Calculations on Tl2NiMnCl6 (space group P4/mmm) (transition: Néel) with PBE+U fit to orders, mean field yield a Néel temperature in the mean-field approximation from a fit to the energies of magnetic configurations of 214 K.

Calculations on Al2B2P2O11 (space group C2) with r²SCAN yield a cell volume per atom of 17.2 Å³/atom.